DFT results

Formula & Symmetry & Case & Functional & Remark & Solution energy E$_{sol}$ at solute saturation [eV] & Change in volume on solute incorporation [Å³ per solute atom] \\
\hline
SrPdIn4 & Cmcm & dilute As solute & DFT (r2SCAN) & it replaces In & 1.18 & -3.1 \\
WCoP & Pnma & dilute Al solute & DFT (r2SCAN) & it replaces W & 0.98 & -0.7 \\
cubic Nb$_3$Al$_2$C & P4$_1$32, cubic & dilute-limit Pd incorporation & DFT (r2SCAN) & it replaces Al & 0.27 & 0.1 \\
orthorhombic NbRuP & Pnma, orthorhombic & dilute-limit Cu incorporation & DFT (r2SCAN) & it replaces Ru & 0.77 & -1.5 \\